Computed values

formula, symmetry, system, functional, E_f [eV]
tetragonal Ti₂ZnGa, P4/mmm, "neutral Ga on the Ti site, 32-atom cell, chemical potentials of the pure elements", DFT-PBEsol, 0.30